Computed values

* Mg_S point defect in suspended monolayer 2H-WS2: rev-vdW-DF2 (remark: not checked against measurements) formation energy when neutral (from hcp Mg and α-S) 3.41 eV